First-principles data

Mn_W + H adatom pair in a suspended 2H-WS2 monolayer was studied in r2SCAN+rVV10 (remark: such values missed their lab check), where its (+/0) defect level above the top of the valence band equals 0.42 eV, its (+/0) defect level below the bottom of the conduction band equals 1.55 eV, its absolute (+1/0) transition level (vacuum level = 0) equals -5.53 eV, its (0/-) defect level above the top of the valence band equals 1.44 eV, its (0/-) defect level below the bottom of the conduction band equals 0.53 eV and its absolute (0/-1) transition level (vacuum level = 0) equals -4.51 eV.

tetragonal Al3Ta (100) (I4/mmm, tetragonal) (axes: 3.8 × 3.8 × 8.6 Å) was studied in RPBE//rev-vdW-DF2 (remark: not checked against measurements), where its γ_surf equals 1.82 J/m^2.

Within rev-vdW-DF2, atomic nitrogen incorporated interstitially just below the (0001)-oriented Ru surface (6 N* per cell, areal density 10.5 nm⁻², weakest-binding one moved to its minimum-energy site in the first 2.15 Å under the surface, other N* staying adsorbed) is found to have a vibrational wavenumber of N in the frozen host (lowest of its three modes) of 585 1/cm, an intermediate frequency among the three frozen-host vibrational modes of the nitrogen atom of 593 1/cm and a highest of the three N normal-mode frequencies in a rigid host of 773 1/cm.

Within DD-r2SCAN, Mo at an interstitial site in wurtzite GaN (P63mc, hexagonal) (total magnetic moment 2 μB for q = +4 and 3 μB for q = +3, metastable configuration at q = +4) (remark: such barriers missed their lab check, and real ones can be far lower) is found to have a Marcus barrier height for electron trapping at the defect with charge +4 of 1.72 eV, a hole capture barrier Eb (classical, CCD, initial charge state q = +3) of 0.03 eV and a non-radiative hole-capture barrier by Marcus theory, starting from charge state +3 of 0.04 eV.

Within rev-vdW-DF2, Rh(cyclo[C(CH2)CHCHCHCH])* on Rh(211) is found to have a Bader charge on the adsorbate (net) of -0.14 e, a Δφ on adsorption at 1.07 nm² per adsorbate of -0.78 eV and a highest harmonic wavenumber of the adsorbate of 3108 1/cm.

the Be⁺ + Br + 2e⁻ channel of gas-phase BeBr electron ionization was studied in ωB97M-V//ωB97X-D3(BJ) (remark: not checked against measurements), where its thermochemical onset at 0 K equals 12.05 eV.

Within DFT (r2SCAN), aluminum on gallium's site with extra hydrogen near the interface of amorphous SiO2 on amorphous InGaZnO4, model 2 (in the amorphous InGaZnO4, 2.3 Å away from interface 1) (remark: one site in one model; this method missed its lab check) is found to have an O-H bond length, charge state +1 of 0.963 Å, a ν̃_harm(O-H), charge state +1 of 3772 1/cm, an anharmonic O–H stretching frequency, charge state +1 of 3591 1/cm, an O-D stretch frequency in the harmonic approximation, charge state +1 of 2746 1/cm and an anharmonic O-deuterium stretching vibrational frequency in the +1 charge state of 2649 1/cm.

Within r2SCAN ΔSCF on r2SCAN+rVV10 geometries, an O atom (bonded to O, and to Al of the surface; one of 2 alike) of intact adsorbed O3 on bare (111)-oriented aluminum surface (surface coverage 0.91 nm⁻²) (remark: its lab check passed, but had no case like this; at best metastable, as a reacted form is lower) is found to have an EB(O 1s) (EF = 0, calibrated to one experimental line) of 530.79 eV.

Within r2SCAN+rVV10, Ir5 cluster on freestanding monolayer MoS2 with one in 16 top S atoms missing (putative global minimum, unreacted with the surface) (remark: this method missed its lab check; each separated part has a vacancy of its own; rests on an intact structure that is metastable against reacting with the surface) is found to have an energy per atom to break the cluster up completely into isolated adatoms on the surface of -0.15 eV, a ΔE for detaching one adatom to infinite separation on the surface of -0.81 eV and a fragmentation energy, N → 3 + 2 atoms, both fragments adsorbed of 0.45 eV.

SnO2:Zr (P42/mnm, 2.08% of Sn sites, [Zr] = 5.7×10²⁰ cm⁻³) (periodic dopants in the neutral charge state, lattice vectors of the r2SCAN-relaxed undoped host, spin-orbit effects omitted) was studied in LAK on r2SCAN geometries (remark: not checked against measurements), where its dopant-induced VB edge shift (host-core reference) equals -0.002 eV, its retained spectral weight at the valence band maximum (VBM) equals 100 %, its projection of the VBM state onto Zr equals 0.0 %, its CBM shift upon doping, with host-core alignment equals 0.087 eV, its CBM spectral weight equals 97 % and its Zr share of the CB edge equals 0.3 %.

Within r2SCAN+rVV10//rev-vdW-DF2, CF3C(O)O on Ir(111) (remark: the same calculation in rev-vdW-DF2 missed its lab check) is found to have a formation energy relative to H2O(g), CH4(g), HF(g) and H2(g) of 3.84 eV.

Within optB88-vdW//r2SCAN+rVV10, the reaction MoCl5 → MoCl4* + Cl* at a full inhibitor layer of CF3COOH (bound by CF3COOH → C2OF3* + O* + ½ H2; 3.4 per nm²), less one molecule per cell, on W (110), bare (surface cell area 1.48 nm²) (remark: not checked against measurements) is found to have a reaction energy to the adsorbed products, relative to the separated reactants of -2.70 eV.

An O atom (bonded to 2 In, 1 Ga and 1 Zn; 3.45 Å from the defect) at an O vacancy (charge +2; the missing O was bonded to 1 In, 2 Ga and 1 Zn; nearest metals Ga at 2.1 Å, Ga at 2.2 Å, In at 2.5 Å, Zn at 2.8 Å and Ga at 3.7 Å) in amorphous InGaZnO4 with a low mass density of 5.53 g cm⁻³ was studied in DFT (r2SCAN) (remark: such values missed their lab check; a learned potential made the glass), where its ¹⁷O quadrupole coupling constant (C_Q) equals 4.60 MHz and its asymmetry parameter of the nuclear quadrupole interaction equals 0.73.

a vacuum-separated Hf0.5Zr0.5O2 (001) slab containing 6 cation layers and constructed from the monoclinic structure (space group P21/c) (alternate-plane Hf/Zr ordering, N-for-O substitution at 1 × (2 for 3) per 27 Å² of each face) was studied in r2SCAN+rVV10 (remark: not checked against measurements; the k-mesh can miss a band edge), where its electron affinity (EA) from the bulk conduction band minimum, higher-vacuum-level face equals 3.71 eV and its χ (bulk CBM, lower-E_vac side) equals 3.63 eV.

the dissociation of adsorbed CH3OH into adsorbed CH2OH and H on CH2CHCH2-precovered Mo(110) (2.7 CH2CHCH2 per nm²) (supercell area of 1.12 nm²) was studied in harmonic transition-state theory on optB88-vdW//rev-vdW-DF2 (remark: the same calculation in rev-vdW-DF2 missed its lab check on clean surfaces' barriers; any barrier to entering the layer is left out), where its log10 of the probability of reaction per impinging gas molecule at 300 °C, provided the layer does not block it equals -4.2.

A Ce-on-Mg substitution in rocksalt MgO was studied in r2SCAN with HSE06 band edges (remark: a further charge may be stable; not checked against measurements), where its maximum stable charge state, q_max equals 2 e.

Within PBEsol ΔSCF on r2SCAN+rVV10 geometries, an In atom (bonded to 3 N of the surface) of reacted InMe3 (split into In (on N) and 3 × CH3 (on Si)) on bare β-Si3N4(0001) (coverage 0.67 per nm²) (remark: not checked against measurements; the surface is metastable, as it has a lower form; other products may be lower) is found to have an In 3d5/2 chemical shift with respect to In bonded to 3 C in trimethylindium (TMI) vapor of 0.43 eV.

Within ωB97M-V/SMD//B3LYP-D4, aqueous-phase rupture of the Zr–N linkage in ZrF3-NHZr(OH)3, a molecular model of surface-oxidised zirconium nitride, by H2O2 whose O–O bond stays unbroken (3 additional explicit water molecules, 1 M etchant, pathway in which the metal first binds the incoming group) (remark: this method missed its lab check; includes the metal's uptake of water; the metal may hold too few waters; forms with a further bridge, which can be much lower, were left out) is found to have a ΔG(separated reactants → reactant complex) at 25 °C of -156.9 kJ mol⁻¹, a relative Gibbs energy of TS1 (Zr-O formation, 25 °C, separated reactants taken as zero) of -127.2 kJ mol⁻¹, a G(first intermediate) − G(separated reactants) at 25 °C (intermediate with the bond intact and a new non-water group on the metal) of -144.2 kJ mol⁻¹, a relative Gibbs energy ΔG of INT2 (bond uncleaved, incoming non-water group bound to the metal, 25 °C, separated reactants as zero) of -168.0 kJ mol⁻¹, a Gibbs energy of the third transition state relative to the separated reactants (Zr-O forms and Zr-N breaks, 25 °C) of -115.1 kJ/mol and a ΔGPC relative to isolated reactants (T = 25 °C) of -199.5 kJ mol⁻¹.

BMe3 adsorbed on Si(100)-(2×1), with one OH and one H on each dimer, and every OH on the same side of the row (molecular adsorbate, areal density 0.85 nm⁻²) was studied in HSE06-D3//r2SCAN+rVV10 (remark: not checked against measurements), where its E_slab+ads − E_slab − E_ads,free equals -0.53 eV.

Randomly located aluminum vacancy defects (V_Al) in cubic Mo3Al (Pm-3n, cubic) (Al-site fraction 25%, overall site fraction 6.2/100) was studied in DFT (PBEsol), where its calculated density equals 8.88 g cm⁻³ and its volumetric strain with respect to the ideal crystal with an equal number of sites (error bar of at least 0.5 percentage points) equals -2.6 %.

Within harmonic transition-state theory on RPBE//rev-vdW-DF2, the reaction HCOOH* → HCO* + OH* on Ni(111) is found to have a log10 of the rate constant of the forward reaction in s⁻¹ at 200 °C of 0.8, a log10 of the rate constant of the forward reaction in s⁻¹ at 300 °C of 2.7, a log10 of the rate constant of the forward reaction in s⁻¹ at 400 °C of 4.1, a base-10 logarithm of the per-site reverse rate constant in s⁻¹ at 300 °C and unit coverages of 5.1 and a common logarithm of the reaction probability per molecule striking the surface from the gas at 300 °C of -13.4.

Within r2SCAN+rVV10, vacancy-compensated Y-doped Pca2₁ HfO2, Y on 6.25% of cation sites and vacancies on 1.56% of O sites ((001) film, -2% epitaxial strain, one Hf30Y2O63 SQS supercell) is found to have a mean Bader net atomic charge on yttrium of 2.23 e, a mean Bader net atomic charge on hafnium of 2.72 e and a mean Bader net atomic charge on oxygen of -1.37 e.

Within ωB97M-V//r2SCAN+rVV10, HF adsorbed on fluorinated wurtzite ZnO(10-10), with 11.9 F per nm² (coverage 0.75 per nm², reacted: split into F (on Zn) and H (on O), 1 F-H bond opened) (remark: not checked against measurements; the surface is metastable, as it has a lower form; other products may be lower) is found to have an adsorption energy with surface reaction, referenced to the gas-phase molecule (exothermic negative) of -1.26 eV.

Within DD-r2SCAN, the complex formed by an O monovacancy and an O monovacancy in sinoite (Si2N2O) (ground-state configuration in each charge state) (remark: the supercell may bias an open shell's anisotropy; not checked against measurements) is found to have a lowest eigenvalue of the elastic dipole tensor in charge state -1, with the Fermi level at the VBM (positive for lattice expansion) of -33.7 eV, a P2 (principal elastic dipole components ordered P1 ≤ P2 ≤ P3, positive = expansive), q = -1, EF = E_VBM of -9.6 eV and a largest principal elastic dipole component, q = -1, Fermi level referenced to and set at the VBM (positive sign for lattice dilation) of -1.6 eV.